1. KGaSb₄ in Pnma, orthorhombic: r²SCAN r2SCAN-BTE κl ∥ a at room temperature 0.64 W m-1 K-1, b-axis lattice thermal conductivity at room temperature from the Boltzmann transport equation with r2SCAN 2.95 W m-1 K-1, lattice contribution to the c-axis thermal conductivity at room temperature from Boltzmann transport theory at the r2SCAN level 0.66 W m-1 K-1, mean free path above which phonons carry half of the heat at room temperature (Boltzmann transport, r²SCAN) 16.2 nm, directionally averaged lattice thermal conductivity κl at room temperature for a monoisotopic composition (Peierls–Boltzmann equation, r2SCAN) 1.44 W m-1 K-1, 4ph scattering rate Γ_4ph normalised by the total rate for heat-carrying modes at room temperature (BTE with r2SCAN force constants) 13.2 %
2. CaSmAlO4 in I4mm: r²SCAN r2SCAN-BTE κl ∥ a at room temperature 7.38 W m-1 K-1, b-axis lattice thermal conductivity at room temperature from the Boltzmann transport equation with r2SCAN 7.38 W m-1 K-1, lattice contribution to the c-axis thermal conductivity at room temperature from Boltzmann transport theory at the r2SCAN level 5.93 W m-1 K-1, mean free path above which phonons carry half of the heat at room temperature (Boltzmann transport, r²SCAN) 22.6 nm, directionally averaged lattice thermal conductivity κl at room temperature for a monoisotopic composition (Peierls–Boltzmann equation, r2SCAN) 6.94 W m-1 K-1, 4ph scattering rate Γ_4ph normalised by the total rate for heat-carrying modes at room temperature (BTE with r2SCAN force constants) 10.1 %
3. AgGe₃Te₄ in Pm, monoclinic: r²SCAN+rVV10 (remark: without scattering by electrons; metallic, and in good metals electrons carry most of the heat; the lattice part leaves out scattering by electrons, so may be too high) r2SCAN-BTE κl ∥ a at room temperature 1.39 W m-1 K-1, b-axis lattice thermal conductivity at room temperature from the Boltzmann transport equation with r2SCAN 1.75 W m-1 K-1, lattice contribution to the c-axis thermal conductivity at room temperature from Boltzmann transport theory at the r2SCAN level 1.09 W m-1 K-1, directionally averaged lattice thermal conductivity κl at room temperature for a monoisotopic composition (Peierls–Boltzmann equation, r2SCAN) 1.45 W m-1 K-1, max. principal κL (300 K, BTE, r2SCAN) 1.75 W m-1 K-1
4. BiNbO4 in P-1: r²SCAN r2SCAN-BTE κl ∥ a at room temperature 2.01 W m-1 K-1, b-axis lattice thermal conductivity at room temperature from the Boltzmann transport equation with r2SCAN 1.91 W m-1 K-1, lattice contribution to the c-axis thermal conductivity at room temperature from Boltzmann transport theory at the r2SCAN level 1.71 W m-1 K-1, mean free path above which phonons carry half of the heat at room temperature (Boltzmann transport, r²SCAN) 14.0 nm, directionally averaged lattice thermal conductivity κl at room temperature for a monoisotopic composition (Peierls–Boltzmann equation, r2SCAN) 1.87 W m-1 K-1, 4ph scattering rate Γ_4ph normalised by the total rate for heat-carrying modes at room temperature (BTE with r2SCAN force constants) 12.0 %
5. GeAsS in P1̄, triclinic: r²SCAN+rVV10 r2SCAN-BTE κl ∥ a at room temperature 6.72 W m-1 K-1, b-axis lattice thermal conductivity at room temperature from the Boltzmann transport equation with r2SCAN 16.50 W m-1 K-1, lattice contribution to the c-axis thermal conductivity at room temperature from Boltzmann transport theory at the r2SCAN level 4.06 W m-1 K-1, mean free path above which phonons carry half of the heat at room temperature (Boltzmann transport, r²SCAN) 53.8 nm, directionally averaged lattice thermal conductivity κl at room temperature for a monoisotopic composition (Peierls–Boltzmann equation, r2SCAN) 8.46 W m-1 K-1, 4ph scattering rate Γ_4ph normalised by the total rate for heat-carrying modes at room temperature (BTE with r2SCAN force constants) 12.2 %
6. beta-CdC₂O₄: r²SCAN r2SCAN-BTE κl ∥ a at room temperature 2.79 W m-1 K-1, b-axis lattice thermal conductivity at room temperature from the Boltzmann transport equation with r2SCAN 2.26 W m-1 K-1, lattice contribution to the c-axis thermal conductivity at room temperature from Boltzmann transport theory at the r2SCAN level 3.54 W m-1 K-1, mean free path above which phonons carry half of the heat at room temperature (Boltzmann transport, r²SCAN) 19.4 nm, directionally averaged lattice thermal conductivity κl at room temperature for a monoisotopic composition (Peierls–Boltzmann equation, r2SCAN) 3.53 W m-1 K-1, 4ph scattering rate Γ_4ph normalised by the total rate for heat-carrying modes at room temperature (BTE with r2SCAN force constants) 16.4 %
7. Na₅YO₄ in Immm, orthorhombic: r²SCAN r2SCAN-BTE κl ∥ a at room temperature 6.99 W m-1 K-1, b-axis lattice thermal conductivity at room temperature from the Boltzmann transport equation with r2SCAN 3.53 W m-1 K-1, lattice contribution to the c-axis thermal conductivity at room temperature from Boltzmann transport theory at the r2SCAN level 3.38 W m-1 K-1, mean free path above which phonons carry half of the heat at room temperature (Boltzmann transport, r²SCAN) 20.6 nm, directionally averaged lattice thermal conductivity κl at room temperature for a monoisotopic composition (Peierls–Boltzmann equation, r2SCAN) 4.63 W m-1 K-1, r2SCAN four-phonon scattering fraction for heat-carrying modes at room temperature 8.1 %
8. ilmenite-type MgSnO3 in R-3: r²SCAN r2SCAN-BTE κl ∥ a at room temperature 14.00 W m-1 K-1, b-axis lattice thermal conductivity at room temperature from the Boltzmann transport equation with r2SCAN 14.00 W m-1 K-1, lattice contribution to the c-axis thermal conductivity at room temperature from Boltzmann transport theory at the r2SCAN level 13.05 W m-1 K-1, mean free path above which phonons carry half of the heat at room temperature (Boltzmann transport, r²SCAN) 93.5 nm, directionally averaged lattice thermal conductivity κl at room temperature for a monoisotopic composition (Peierls–Boltzmann equation, r2SCAN) 14.01 W m-1 K-1, 4ph scattering rate Γ_4ph normalised by the total rate for heat-carrying modes at room temperature (BTE with r2SCAN force constants) 3.9 % [experiment: MgSnO3 (phase not stated): thermal conductivity = 0.0761 W/(cm K) (317.3 K, bulk density 5.18 g/cm3, water absorption 0.26%)]
9. baddeleyite-type ScOF: r²SCAN r2SCAN-BTE κl ∥ a at room temperature 6.52 W m-1 K-1, b-axis lattice thermal conductivity at room temperature from the Boltzmann transport equation with r2SCAN 8.20 W m-1 K-1, lattice contribution to the c-axis thermal conductivity at room temperature from Boltzmann transport theory at the r2SCAN level 9.14 W m-1 K-1, mean free path above which phonons carry half of the heat at room temperature (Boltzmann transport, r²SCAN) 10.3 nm, directionally averaged lattice thermal conductivity κl at room temperature for a monoisotopic composition (Peierls–Boltzmann equation, r2SCAN) 8.02 W m-1 K-1, 4ph scattering rate Γ_4ph normalised by the total rate for heat-carrying modes at room temperature (BTE with r2SCAN force constants) 8.0 %
10. Li₈SiO₆ in P6₃cm, hexagonal: r²SCAN r2SCAN-BTE κl ∥ a at room temperature 9.04 W m-1 K-1, b-axis lattice thermal conductivity at room temperature from the Boltzmann transport equation with r2SCAN 9.04 W m-1 K-1, lattice contribution to the c-axis thermal conductivity at room temperature from Boltzmann transport theory at the r2SCAN level 7.87 W m-1 K-1, mean free path above which phonons carry half of the heat at room temperature (Boltzmann transport, r²SCAN) 31.3 nm, directionally averaged lattice thermal conductivity κl at room temperature for a monoisotopic composition (Peierls–Boltzmann equation, r2SCAN) 8.83 W m-1 K-1, 4ph scattering rate Γ_4ph normalised by the total rate for heat-carrying modes at room temperature (BTE with r2SCAN force constants) 4.0 %
11. SnGeO₄ in Cmmm, orthorhombic: r²SCAN r2SCAN-BTE κl ∥ a at room temperature 35.43 W m-1 K-1, b-axis lattice thermal conductivity at room temperature from the Boltzmann transport equation with r2SCAN 25.81 W m-1 K-1, lattice contribution to the c-axis thermal conductivity at room temperature from Boltzmann transport theory at the r2SCAN level 38.65 W m-1 K-1, mean free path above which phonons carry half of the heat at room temperature (Boltzmann transport, r²SCAN) 68.3 nm, directionally averaged lattice thermal conductivity κl at room temperature for a monoisotopic composition (Peierls–Boltzmann equation, r2SCAN) 34.60 W m-1 K-1, 4ph scattering rate Γ_4ph normalised by the total rate for heat-carrying modes at room temperature (BTE with r2SCAN force constants) 3.6 %
12. ZnGeAsP in I2₁2₁2₁, orthorhombic: r²SCAN r2SCAN-BTE κl ∥ a at room temperature 22.28 W m-1 K-1, b-axis lattice thermal conductivity at room temperature from the Boltzmann transport equation with r2SCAN 23.37 W m-1 K-1, lattice contribution to the c-axis thermal conductivity at room temperature from Boltzmann transport theory at the r2SCAN level 22.33 W m-1 K-1, mean free path above which phonons carry half of the heat at room temperature (Boltzmann transport, r²SCAN) 297.3 nm, directionally averaged lattice thermal conductivity κl at room temperature for a monoisotopic composition (Peierls–Boltzmann equation, r2SCAN) 23.60 W m-1 K-1, 4ph scattering rate Γ_4ph normalised by the total rate for heat-carrying modes at room temperature (BTE with r2SCAN force constants) 8.0 %